DFT results

rhombohedral RuLiSi2O6 [R3, no. 146]; CHGNet 0.3.0 (machine-learned potential) (remark: without LO-TO splitting); highest Γ-point phonon frequency: 711 1/cm
monoclinic AgAu [P2_1/m, no. 11]; PBEsol (remark: doubtful); average electron speed at the Fermi level: 10.79 10⁵ m/s
AuCu3-type Pd3La; rev-vdW-DF2; bulk modulus: 116 GPa
HfZrNi8As4 [Cmmm], -1% biaxial strain in the (100) plane; MACE-MPA-0 (machine-learned potential); volume per atom: 13.4 A^3/atom